Relaxed structures from a DFT study of Cl substituting for Si at the coincidence interface of Pnma NiSi(010) with Ta-terminated WC-type TaN(0001)

They can include metastable forms and reference structures, such as a clean host or a free molecule. Learned potentials proposed many of the starting structures, and made any amorphous part.

A slab (ClN57Ni72Si71Ta76), relaxed in r2SCAN with the first 58 atoms held:
277
Lattice="5.1101 5.5699 0 -15.3303 11.1397 0 0 0 34.4" pbc="T T F"
N -0.074 0.085 13.691
N -1.903 2.437 13.698
N 1.021 2.714 13.693
N -3.801 4.75 13.738
N -0.84 5.051 13.725
N 2.139 5.364 13.677
N 0.242 7.666 13.691
N -10.554 9.184 13.733
N -7.588 9.476 13.725
N -4.634 9.766 13.745
N -12.416 11.509 13.699
N -9.488 11.824 13.68
N -6.497 12.125 13.7
N -11.359 14.149 13.678
N -8.415 14.457 13.674
N -8.675 6.841 13.757
N -5.695 7.109 13.754
N -2.747 7.384 13.77
N -1.7 10.045 13.775
Ta 0.819 4.392 15.137
Ta 1.862 7.042 15.098
Ta -7.904 11.197 15.1
Ta -12.706 13.131 15.128
Ta -9.766 13.466 15.105
Ta -6.839 13.784 15.136
Ta -0.34 1.745 15.156
Ta -2.147 4.115 15.248
Ta 3.726 4.629 15.182
Ta -7.13 6.185 15.24
Ta -4.139 6.348 15.224
Ta -1.116 6.737 15.195
Ta -8.928 8.512 15.241
Ta -5.986 8.781 15.188
Ta -3.072 9.076 15.245
Ta -0.087 9.301 15.15
Ta -13.846 10.562 15.159
Ta -10.824 10.837 15.226
Ta -4.951 11.445 15.183
Si 2.403 5.701 17.246
Ni -6.505 12.171 17.19
Ni 1.123 1.718 17.268
Si -0.159 3.743 17.339
Ni 0.737 7.537 17.307
Si -10.601 8.76 17.346
Si -7.922 10.109 17.319
Si -12.514 11.301 17.301
Si -9.82 14.911 17.269
Ni -1.857 2.303 17.388
Si -2.525 5.937 17.367
Si -5.017 9.732 17.426
Si -2.6 10.581 17.409
Ni -8.991 12.522 17.361
Ni -11.563 13.456 17.361
Si -5.064 4.278 17.529
Ni -9.11 6.964 17.486
Ni -4.237 7.472 17.526
Ni -6.747 7.99 17.485
Ni -1.676 8.162 17.463
Ta -0.317 1.745 6.503
Ta -5.16 3.798 6.534
Ta -2.203 4.093 6.522
Ta 0.757 4.385 6.507
Ta 3.72 4.674 6.499
Ta -7.036 6.136 6.543
Ta -4.082 6.434 6.541
Ta -1.127 6.73 6.529
Ta 1.832 7.024 6.512
Ta -8.913 8.476 6.529
Ta -5.958 8.771 6.539
Ta -3.004 9.069 6.544
Ta -13.758 10.533 6.5
Ta -10.797 10.822 6.509
Ta -7.837 11.114 6.519
Ta -4.88 11.408 6.534
Ta -12.685 13.173 6.499
Ta -9.722 13.462 6.502
Ta -6.761 13.753 6.513
N -0.049 0.083 7.968
N -1.935 2.432 7.981
N 1.026 2.723 7.971
N -3.819 4.775 8.004
N -0.861 5.069 7.99
N 2.1 5.362 7.974
N -8.652 6.82 8.006
N -5.698 7.114 8.014
N -2.743 7.412 8.011
N 0.214 7.707 7.996
N -10.532 9.165 7.985
N -7.575 9.456 7.998
N -4.62 9.752 8.01
N -1.666 10.049 8.014
N -12.418 11.513 7.97
N -9.458 11.803 7.977
N -6.498 12.096 7.99
N -11.344 14.153 7.966
N -8.382 14.444 7.971
Ta -0.329 1.746 9.38
Ta -5.173 3.797 9.414
Ta -2.214 4.092 9.402
Ta 0.745 4.385 9.384
Ta 3.705 4.677 9.375
Ta -7.054 6.139 9.427
Ta -4.097 6.434 9.424
Ta -1.139 6.729 9.409
Ta 1.821 7.023 9.387
Ta -8.934 8.484 9.41
Ta -5.976 8.777 9.42
Ta -3.021 9.071 9.427
Ta -13.776 10.539 9.377
Ta -10.817 10.83 9.387
Ta -7.858 11.123 9.395
Ta -4.899 11.416 9.413
Ta -12.701 13.177 9.375
Ta -9.742 13.469 9.376
Ta -6.782 13.762 9.39
N -0.055 0.083 10.824
N -1.933 2.433 10.835
N 1.021 2.723 10.824
N 2.099 5.359 10.825
N -10.544 9.173 10.845
N -12.426 11.514 10.828
N -9.472 11.806 10.83
N -6.507 12.104 10.843
N -11.352 14.155 10.82
N -8.393 14.45 10.824
N -3.821 4.771 10.866
N -0.863 5.066 10.85
N -8.66 6.827 10.87
N -5.705 7.114 10.878
N -2.748 7.409 10.876
N 0.211 7.704 10.85
N -7.586 9.46 10.856
N -4.627 9.754 10.872
N -1.673 10.048 10.881
Ta -0.326 1.747 12.268
Ta -5.168 3.787 12.303
Ta -2.205 4.087 12.304
Ta 0.754 4.381 12.273
Ta 3.706 4.676 12.266
Ta -7.055 6.138 12.331
Ta -4.093 6.426 12.326
Ta -1.135 6.72 12.303
Ta 1.832 7.02 12.264
Ta -8.935 8.492 12.311
Ta -5.978 8.777 12.313
Ta -3.019 9.066 12.332
Ta -13.778 10.54 12.269
Ta -10.822 10.831 12.288
Ta -7.862 11.127 12.272
Ta -4.901 11.421 12.305
Ta -12.703 13.177 12.261
Ta -9.748 13.473 12.253
Ta -6.784 13.772 12.279
Si -0.546 1.056 18.812
Ni 3.726 4.476 18.807
Si 2.025 2.971 18.88
Ni -14.129 10.658 18.913
Si -7.921 13.863 18.856
Si -3.297 3.023 19.016
Ni -1.584 4.529 19.009
Ni 0.973 5.106 18.959
Si -0.665 6.726 18.992
Ni -11.552 10.02 19.029
Si -10.639 12.156 18.982
Ni -4.056 5.276 19.21
Si -5.769 6.767 19.158
Si -8.238 8.355 19.185
Si -3.163 8.525 19.223
Ni -6.537 10.003 19.181
Si -5.618 12.188 19.237
Ni -1.457 10.076 19.287
Ni -9.004 10.615 19.257
Ni -3.976 10.686 19.322
Ni -1.573 2.325 20.528
Si 2.682 5.698 20.524
Ni 1.037 1.663 20.552
Si 0.112 3.83 20.611
Si -12.575 11.319 20.613
Ni -11.701 13.511 20.552
Si -10.011 15.013 20.558
Ni 0.982 7.24 20.684
Ni -9.125 12.828 20.677
Si -4.966 3.879 20.845
Si -2.416 5.768 20.777
Ni -1.549 7.935 20.819
Si -10.062 9.384 20.778
Si -7.457 11.278 20.839
Ni -6.624 13.477 20.812
Si -7.492 5.743 20.934
Ni -9.191 7.217 20.925
Ni -4.116 7.254 20.898
Ni -6.653 7.915 20.936
Si -4.99 9.432 20.912
Si -0.576 1.082 22.209
Si 1.994 2.924 22.233
Ni 3.675 4.461 22.214
Si -3.122 2.914 22.33
Ni -1.445 4.43 22.33
Ni 1.108 5.109 22.279
Ni -14.205 10.743 22.257
Si -10.785 12.261 22.278
Si -8.25 14.146 22.335
Si -0.572 6.622 22.404
Ni -11.669 10.069 22.368
Ni -9.117 10.721 22.389
Ni -3.997 5.115 22.506
Si -3.126 8.513 22.535
Si -5.699 12.2 22.516
Si -5.688 6.63 22.585
Si -8.233 8.527 22.555
Ni -6.55 10.024 22.578
Ni -1.437 10.014 22.566
Ni -4.004 10.687 22.586
Ni -1.509 2.315 23.907
Si 2.719 5.643 23.944
Ni -11.759 13.539 23.909
Si -10.073 15.086 23.95
Ni 1.035 1.705 23.965
Si 0.159 3.834 23.951
Ni 1.063 7.18 24
Si -12.61 11.359 24.006
Ni -9.209 12.889 23.967
Si -2.365 5.697 24.092
Ni -1.485 7.888 24.136
Si -10.128 9.47 24.055
Si -7.568 11.348 24.139
Ni -6.682 13.539 24.087
Si -4.906 3.816 24.188
Ni -9.224 7.237 24.167
Ni -4.053 7.21 24.189
Si -7.521 5.689 24.286
Ni -6.644 7.883 24.269
Si -4.976 9.415 24.27
Si -0.644 1.015 25.527
Ni 3.691 4.421 25.582
Ni 1.145 5.007 25.551
Ni -14.189 10.768 25.633
Si -10.721 12.419 25.611
Si -2.96 2.757 25.654
Ni -1.37 4.442 25.654
Ni -9.181 10.756 25.652
Si -8.292 14.207 25.656
Si 2.006 2.885 25.791
Si -0.441 6.575 25.755
Si -3.063 8.541 25.786
Si -8.37 8.647 25.756
Ni -6.643 10.082 25.814
Ni -11.695 10.181 25.752
Si -5.784 12.249 25.777
Ni -3.926 4.995 25.89
Si -5.618 6.529 25.884
Ni -1.337 9.976 25.935
Ni -4.064 10.73 25.898
Ni 0.823 1.524 27.235
Ni -6.765 7.937 27.152
Si -0.051 3.632 27.349
Ni 1.305 6.994 27.325
Ni -4.021 7.236 27.295
Ni -9.328 7.391 27.296
Ni -1.44 7.776 27.319
Si -12.54 11.647 27.337
Ni -6.862 13.55 27.304
Ni -11.482 13.738 27.252
Si -2.316 5.752 27.436
Si -4.774 3.509 27.495
Si -7.582 5.955 27.516
Si -10.193 9.437 27.478
Si -10.492 15.978 27.543
Si -5.105 9.257 27.58
Si -7.999 11.49 27.553
Ni -2.477 3.556 27.72
Ni -10.276 11.637 27.745
Si -1.464 1.476 27.802
Ni -2.975 9.482 27.895
Ni -5.856 11.278 27.863
Si -9.226 13.713 27.862
Cl 0.907 5.026 28.75

A slab (ClN57Ni72Si71Ta76), relaxed in r2SCAN with the first 58 atoms held:
277
Lattice="5.1101 5.5699 0 -15.3303 11.1397 0 0 0 34.4" pbc="T T F"
N -0.074 0.085 13.691
N -1.903 2.437 13.698
N 1.021 2.714 13.693
N -3.801 4.75 13.738
N -0.84 5.051 13.725
N 2.139 5.364 13.677
N 0.242 7.666 13.691
N -10.554 9.184 13.733
N -7.588 9.476 13.725
N -4.634 9.766 13.745
N -12.416 11.509 13.699
N -9.488 11.824 13.68
N -6.497 12.125 13.7
N -11.359 14.149 13.678
N -8.415 14.457 13.674
N -8.675 6.841 13.757
N -5.695 7.109 13.754
N -2.747 7.384 13.77
N -1.7 10.045 13.775
Ta 0.819 4.392 15.137
Ta 1.862 7.042 15.098
Ta -7.904 11.197 15.1
Ta -12.706 13.131 15.128
Ta -9.766 13.466 15.105
Ta -6.839 13.784 15.136
Ta -0.34 1.745 15.156
Ta -2.147 4.115 15.248
Ta 3.726 4.629 15.182
Ta -7.13 6.185 15.24
Ta -4.139 6.348 15.224
Ta -1.116 6.737 15.195
Ta -8.928 8.512 15.241
Ta -5.986 8.781 15.188
Ta -3.072 9.076 15.245
Ta -0.087 9.301 15.15
Ta -13.846 10.562 15.159
Ta -10.824 10.837 15.226
Ta -4.951 11.445 15.183
Si 2.403 5.701 17.246
Ni -6.505 12.171 17.19
Ni 1.123 1.718 17.268
Si -0.159 3.743 17.339
Ni 0.737 7.537 17.307
Si -10.601 8.76 17.346
Si -7.922 10.109 17.319
Si -12.514 11.301 17.301
Si -9.82 14.911 17.269
Ni -1.857 2.303 17.388
Si -2.525 5.937 17.367
Si -5.017 9.732 17.426
Si -2.6 10.581 17.409
Ni -8.991 12.522 17.361
Ni -11.563 13.456 17.361
Si -5.064 4.278 17.529
Ni -9.11 6.964 17.486
Ni -4.237 7.472 17.526
Ni -6.747 7.99 17.485
Ni -1.676 8.162 17.463
Ta -0.317 1.745 6.504
Ta -5.16 3.797 6.535
Ta -2.203 4.093 6.522
Ta 0.757 4.385 6.508
Ta 3.72 4.674 6.5
Ta -7.036 6.136 6.544
Ta -4.082 6.434 6.542
Ta -1.127 6.73 6.529
Ta 1.832 7.024 6.513
Ta -8.913 8.476 6.529
Ta -5.958 8.771 6.54
Ta -3.004 9.069 6.544
Ta -13.758 10.533 6.501
Ta -10.797 10.822 6.509
Ta -7.837 11.113 6.519
Ta -4.88 11.408 6.535
Ta -12.685 13.173 6.5
Ta -9.722 13.462 6.502
Ta -6.761 13.753 6.514
N -0.049 0.083 7.969
N -1.935 2.432 7.981
N 1.026 2.723 7.971
N -3.819 4.775 8.005
N -0.861 5.069 7.99
N 2.1 5.362 7.974
N -8.652 6.82 8.007
N -5.698 7.114 8.014
N -2.743 7.412 8.011
N 0.214 7.707 7.996
N -10.532 9.165 7.986
N -7.575 9.456 7.999
N -4.619 9.752 8.011
N -1.666 10.049 8.014
N -12.418 11.513 7.971
N -9.458 11.803 7.977
N -6.498 12.096 7.99
N -11.344 14.153 7.967
N -8.382 14.444 7.972
Ta -0.329 1.746 9.38
Ta -5.173 3.797 9.415
Ta -2.214 4.091 9.402
Ta 0.746 4.385 9.385
Ta 3.705 4.677 9.376
Ta -7.054 6.139 9.427
Ta -4.097 6.434 9.424
Ta -1.139 6.729 9.409
Ta 1.821 7.023 9.388
Ta -8.934 8.484 9.41
Ta -5.976 8.777 9.421
Ta -3.021 9.071 9.427
Ta -13.776 10.539 9.378
Ta -10.817 10.83 9.388
Ta -7.858 11.123 9.395
Ta -4.899 11.416 9.414
Ta -12.701 13.177 9.376
Ta -9.742 13.469 9.376
Ta -6.782 13.762 9.39
N -0.055 0.083 10.825
N -1.933 2.433 10.835
N 1.021 2.723 10.825
N 2.099 5.359 10.825
N -10.544 9.173 10.845
N -12.426 11.514 10.828
N -9.472 11.806 10.831
N -6.507 12.104 10.843
N -11.352 14.155 10.82
N -8.393 14.45 10.824
N -3.821 4.771 10.867
N -0.863 5.066 10.851
N -8.66 6.827 10.871
N -5.705 7.114 10.878
N -2.748 7.409 10.877
N 0.211 7.704 10.851
N -7.586 9.46 10.856
N -4.627 9.754 10.873
N -1.673 10.048 10.881
Ta -0.326 1.747 12.269
Ta -5.168 3.787 12.303
Ta -2.205 4.087 12.304
Ta 0.754 4.381 12.273
Ta 3.706 4.676 12.267
Ta -7.055 6.138 12.331
Ta -4.093 6.426 12.326
Ta -1.135 6.72 12.303
Ta 1.833 7.02 12.264
Ta -8.935 8.492 12.311
Ta -5.978 8.777 12.313
Ta -3.019 9.065 12.332
Ta -13.778 10.54 12.27
Ta -10.822 10.831 12.289
Ta -7.862 11.127 12.272
Ta -4.901 11.421 12.306
Ta -12.703 13.177 12.261
Ta -9.748 13.473 12.254
Ta -6.784 13.772 12.279
Si -0.546 1.06 18.815
Ni 3.725 4.478 18.805
Si 2.021 2.976 18.877
Ni -14.13 10.659 18.912
Si -7.93 13.864 18.858
Si -3.296 3.021 19.019
Ni -1.585 4.531 19.008
Ni 0.97 5.111 18.959
Si -0.667 6.732 18.998
Ni -11.556 10.017 19.028
Si -10.641 12.152 18.977
Ni -4.054 5.27 19.22
Si -5.766 6.764 19.157
Si -8.241 8.354 19.183
Si -3.156 8.52 19.226
Ni -6.538 9.997 19.182
Si -5.619 12.182 19.236
Ni -1.454 10.074 19.286
Ni -9.008 10.613 19.254
Ni -3.974 10.681 19.324
Ni -1.57 2.331 20.535
Si 2.68 5.704 20.52
Ni -11.703 13.513 20.541
Ni 1.036 1.667 20.552
Si 0.11 3.841 20.617
Si -12.576 11.322 20.608
Si -10.01 15.009 20.552
Ni 0.983 7.243 20.691
Ni -9.132 12.826 20.675
Si -2.401 5.762 20.791
Ni -1.545 7.931 20.834
Si -10.065 9.38 20.771
Si -7.463 11.277 20.832
Ni -6.629 13.474 20.807
Si -4.969 3.876 20.852
Si -7.491 5.739 20.933
Ni -9.195 7.213 20.922
Ni -4.109 7.25 20.899
Ni -6.655 7.911 20.933
Si -4.989 9.422 20.909
Si -0.58 1.08 22.204
Si 1.998 2.937 22.218
Ni 3.673 4.464 22.204
Ni -14.208 10.737 22.247
Si -3.109 2.924 22.333
Ni 1.117 5.113 22.283
Si -10.797 12.273 22.284
Si -8.252 14.139 22.335
Ni -1.425 4.443 22.365
Si -0.561 6.63 22.431
Ni -11.67 10.067 22.354
Ni -9.126 10.723 22.38
Ni -3.994 5.119 22.498
Si -8.246 8.533 22.545
Si -3.119 8.501 22.547
Si -5.711 12.197 22.512
Si -5.689 6.63 22.58
Ni -6.56 10.022 22.568
Ni -1.441 10.011 22.573
Ni -4.012 10.683 22.575
Ni 1.035 1.692 23.908
Ni -1.48 2.332 23.901
Si 2.735 5.659 23.942
Ni -11.784 13.546 23.943
Si -10.092 15.064 23.923
Si 0.225 3.85 24.018
Ni 1.079 7.196 24.005
Si -12.595 11.364 23.98
Ni -9.22 12.879 23.968
Si -2.37 5.684 24.115
Si -10.136 9.475 24.051
Si -7.581 11.339 24.136
Ni -6.688 13.535 24.087
Si -4.911 3.825 24.19
Ni -9.241 7.244 24.157
Ni -4.057 7.2 24.19
Ni -1.48 7.867 24.18
Si -7.543 5.711 24.258
Ni -6.659 7.894 24.251
Si -4.991 9.418 24.256
Si -0.595 1.088 25.547
Ni -14.197 10.763 25.524
Si -2.95 2.841 25.614
Ni -1.347 4.413 25.617
Ni 3.687 4.434 25.618
Si -10.73 12.416 25.621
Ni 1.249 5.039 25.652
Ni -11.71 10.173 25.741
Ni -9.193 10.748 25.663
Si -8.311 14.208 25.651
Si 1.906 2.833 25.8
Si -0.391 6.512 25.783
Si -8.372 8.639 25.754
Si -3.111 8.555 25.774
Ni -6.648 10.077 25.81
Si -5.796 12.241 25.771
Ni -3.943 5.061 25.864
Si -5.642 6.555 25.878
Ni -1.391 10.001 25.886
Ni -4.075 10.728 25.894
Ni 1.345 7.072 27.218
Ni -1.474 7.783 27.228
Ni -6.77 7.949 27.169
Ni -11.572 13.684 27.247
Ni 0.772 1.326 27.327
Ni -4.004 7.224 27.293
Ni -9.349 7.391 27.292
Ni -6.877 13.546 27.293
Si -4.918 3.579 27.437
Si -2.212 5.74 27.392
Si -12.546 11.59 27.353
Si 2.569 5.167 27.543
Si -7.602 5.968 27.508
Si -10.21 9.435 27.471
Si -10.254 15.873 27.508
Si -5.089 9.243 27.61
Si -8.004 11.475 27.575
Ni -2.753 3.679 27.708
Si -1.438 1.903 27.764
Ni -10.278 11.627 27.76
Ni -2.955 9.487 27.898
Ni -5.86 11.265 27.858
Si -9.249 13.671 27.854
Cl 2.046 4.105 29.293

A slab (ClN57Ni72Si71Ta76), relaxed in r2SCAN with the first 58 atoms held:
277
Lattice="5.1101 5.5699 0 -15.3303 11.1397 0 0 0 34.4" pbc="T T F"
N -0.074 0.085 13.691
N -1.903 2.437 13.698
N 1.021 2.714 13.693
N -3.801 4.75 13.738
N -0.84 5.051 13.725
N 2.139 5.364 13.677
N 0.242 7.666 13.691
N -10.554 9.184 13.733
N -7.588 9.476 13.725
N -4.634 9.766 13.745
N -12.416 11.509 13.699
N -9.488 11.824 13.68
N -6.497 12.125 13.7
N -11.359 14.149 13.678
N -8.415 14.457 13.674
N -8.675 6.841 13.757
N -5.695 7.109 13.754
N -2.747 7.384 13.77
N -1.7 10.045 13.775
Ta 0.819 4.392 15.137
Ta 1.862 7.042 15.098
Ta -7.904 11.197 15.1
Ta -12.706 13.131 15.128
Ta -9.766 13.466 15.105
Ta -6.839 13.784 15.136
Ta -0.34 1.745 15.156
Ta -2.147 4.115 15.248
Ta 3.726 4.629 15.182
Ta -7.13 6.185 15.24
Ta -4.139 6.348 15.224
Ta -1.116 6.737 15.195
Ta -8.928 8.512 15.241
Ta -5.986 8.781 15.188
Ta -3.072 9.076 15.245
Ta -0.087 9.301 15.15
Ta -13.846 10.562 15.159
Ta -10.824 10.837 15.226
Ta -4.951 11.445 15.183
Si 2.403 5.701 17.246
Ni -6.505 12.171 17.19
Ni 1.123 1.718 17.268
Si -0.159 3.743 17.339
Ni 0.737 7.537 17.307
Si -10.601 8.76 17.346
Si -7.922 10.109 17.319
Si -12.514 11.301 17.301
Si -9.82 14.911 17.269
Ni -1.857 2.303 17.388
Si -2.525 5.937 17.367
Si -5.017 9.732 17.426
Si -2.6 10.581 17.409
Ni -8.991 12.522 17.361
Ni -11.563 13.456 17.361
Si -5.064 4.278 17.529
Ni -9.11 6.964 17.486
Ni -4.237 7.472 17.526
Ni -6.747 7.99 17.485
Ni -1.676 8.162 17.463
Ta -0.317 1.745 6.504
Ta -5.16 3.797 6.535
Ta -2.203 4.093 6.522
Ta 0.757 4.385 6.508
Ta 3.72 4.674 6.5
Ta -7.036 6.136 6.544
Ta -4.082 6.434 6.542
Ta -1.127 6.73 6.529
Ta 1.832 7.024 6.513
Ta -8.913 8.476 6.529
Ta -5.958 8.771 6.54
Ta -3.004 9.069 6.544
Ta -13.758 10.533 6.501
Ta -10.797 10.822 6.509
Ta -7.837 11.113 6.519
Ta -4.88 11.408 6.535
Ta -12.685 13.173 6.5
Ta -9.722 13.462 6.502
Ta -6.761 13.753 6.514
N -0.048 0.083 7.969
N -1.935 2.432 7.981
N 1.026 2.723 7.971
N -3.819 4.775 8.005
N -0.861 5.069 7.99
N 2.1 5.362 7.974
N -8.652 6.82 8.007
N -5.698 7.114 8.014
N -2.743 7.412 8.011
N 0.214 7.707 7.996
N -10.532 9.165 7.986
N -7.575 9.456 7.999
N -4.619 9.752 8.011
N -1.666 10.049 8.014
N -12.418 11.513 7.971
N -9.458 11.803 7.977
N -6.498 12.096 7.99
N -11.344 14.153 7.967
N -8.382 14.444 7.972
Ta -0.329 1.746 9.38
Ta -5.173 3.797 9.415
Ta -2.214 4.091 9.402
Ta 0.746 4.385 9.385
Ta 3.705 4.677 9.376
Ta -7.054 6.139 9.427
Ta -4.097 6.434 9.424
Ta -1.139 6.729 9.409
Ta 1.821 7.023 9.388
Ta -8.934 8.484 9.41
Ta -5.976 8.777 9.42
Ta -3.021 9.071 9.427
Ta -13.776 10.539 9.378
Ta -10.817 10.83 9.387
Ta -7.858 11.123 9.395
Ta -4.899 11.416 9.414
Ta -12.701 13.177 9.376
Ta -9.742 13.469 9.376
Ta -6.782 13.762 9.39
N -0.055 0.083 10.825
N -1.933 2.433 10.835
N 1.021 2.723 10.825
N 2.099 5.359 10.825
N -10.544 9.173 10.845
N -12.426 11.514 10.828
N -9.472 11.806 10.831
N -6.507 12.104 10.843
N -11.352 14.155 10.82
N -8.392 14.45 10.824
N -3.821 4.771 10.867
N -0.863 5.066 10.851
N -8.66 6.827 10.871
N -5.705 7.114 10.878
N -2.748 7.409 10.877
N 0.211 7.704 10.851
N -7.586 9.46 10.856
N -4.627 9.754 10.873
N -1.673 10.048 10.881
Ta -0.326 1.746 12.269
Ta -5.168 3.787 12.303
Ta -2.205 4.087 12.304
Ta 0.755 4.381 12.273
Ta 3.706 4.676 12.267
Ta -7.055 6.138 12.331
Ta -4.094 6.426 12.326
Ta -1.135 6.72 12.303
Ta 1.833 7.02 12.264
Ta -8.935 8.492 12.311
Ta -5.978 8.777 12.313
Ta -3.019 9.066 12.332
Ta -13.778 10.54 12.27
Ta -10.822 10.831 12.289
Ta -7.861 11.127 12.272
Ta -4.901 11.421 12.305
Ta -12.703 13.176 12.261
Ta -9.748 13.473 12.254
Ta -6.784 13.772 12.279
Si -0.545 1.045 18.801
Ni 3.728 4.467 18.805
Si 2.021 2.964 18.882
Ni -14.126 10.648 18.915
Si -7.948 13.87 18.876
Si -3.3 3.025 19.011
Ni -1.587 4.528 19.004
Ni 0.969 5.1 18.956
Si -0.664 6.725 18.986
Ni -11.555 10.014 19.033
Si -10.64 12.149 18.979
Ni -4.056 5.279 19.21
Si -5.767 6.776 19.16
Si -8.234 8.363 19.188
Si -3.163 8.541 19.216
Ni -6.534 10.021 19.18
Si -5.617 12.209 19.246
Ni -1.456 10.086 19.284
Ni -9.001 10.62 19.259
Ni -3.975 10.702 19.326
Ni 1.026 1.64 20.549
Ni -1.581 2.313 20.512
Si 2.675 5.687 20.51
Ni -11.703 13.499 20.544
Si 0.103 3.812 20.595
Si -12.581 11.304 20.624
Si -10.007 14.999 20.559
Ni 0.981 7.237 20.676
Ni -9.133 12.824 20.69
Si -4.963 3.877 20.836
Si -2.41 5.779 20.767
Ni -1.546 7.94 20.811
Si -10.063 9.402 20.788
Si -7.454 11.287 20.848
Ni -6.628 13.488 20.83
Si -7.481 5.764 20.93
Ni -9.185 7.239 20.94
Ni -4.109 7.27 20.887
Ni -6.644 7.936 20.939
Si -4.987 9.454 20.917
Si -0.598 1.05 22.188
Si 1.979 2.907 22.204
Ni 3.66 4.436 22.194
Si -3.118 2.912 22.32
Ni -1.445 4.425 22.316
Ni 1.097 5.093 22.259
Ni -14.222 10.713 22.278
Si -10.805 12.258 22.294
Si -0.567 6.624 22.395
Ni -11.68 10.06 22.377
Ni -9.118 10.748 22.407
Si -8.266 14.115 22.378
Ni -3.986 5.125 22.477
Si -3.112 8.532 22.523
Si -5.686 12.225 22.533
Si -5.669 6.647 22.576
Si -8.22 8.569 22.551
Ni -1.42 10.028 22.555
Ni -6.538 10.057 22.603
Ni -3.985 10.71 22.58
Ni 1.004 1.649 23.91
Ni -1.51 2.278 23.903
Si 0.152 3.807 23.929
Si 2.692 5.623 23.913
Ni -11.818 13.517 23.904
Ni 1.063 7.19 23.991
Si -12.621 11.323 24.029
Si -10.113 15.04 23.957
Si -2.358 5.71 24.067
Ni -9.174 7.273 24.149
Ni -1.467 7.901 24.12
Si -10.127 9.522 24.086
Ni -9.245 12.89 24.062
Ni -6.667 13.571 24.093
Si -4.888 3.841 24.177
Ni -4.03 7.229 24.177
Si -7.575 11.385 24.162
Si -7.478 5.716 24.273
Ni -6.616 7.91 24.261
Si -4.933 9.429 24.267
Si -0.638 0.96 25.504
Si -2.941 2.818 25.615
Ni 3.578 4.348 25.573
Ni -1.353 4.443 25.61
Ni 1.114 5.013 25.562
Si -0.449 6.591 25.748
Si -8.33 8.704 25.744
Ni -14.228 10.653 25.654
Ni -9.217 10.839 25.711
Si -5.687 12.249 25.718
Si -10.843 12.495 25.699
Si 1.906 2.771 25.76
Si -3.018 8.553 25.782
Ni -6.6 10.115 25.78
Ni -11.714 10.181 25.786
Si -8.271 14.114 25.783
Ni -3.884 5.033 25.881
Si -5.577 6.558 25.881
Ni -1.295 9.998 25.924
Ni -3.995 10.748 25.881
Ni -6.716 7.977 27.131
Ni 1.339 7.041 27.224
Ni -6.642 13.597 27.193
Ni 0.72 1.435 27.286
Ni -3.974 7.266 27.297
Ni -9.262 7.433 27.295
Ni -1.385 7.796 27.344
Si -12.623 11.576 27.341
Si -0.008 3.631 27.391
Si -2.252 5.773 27.44
Si -7.993 11.786 27.431
Si -4.738 3.559 27.491
Si -7.529 5.993 27.506
Si -10.076 9.512 27.464
Ni -11.769 13.886 27.487
Si -10.555 15.954 27.5
Si 2.213 4.826 27.573
Si -5.068 9.303 27.588
Ni -2.426 3.581 27.718
Si -1.559 1.454 27.804
Ni -5.857 11.33 27.809
Ni -10.284 11.691 27.788
Ni -2.926 9.513 27.874
Cl -10.718 13.142 29.412
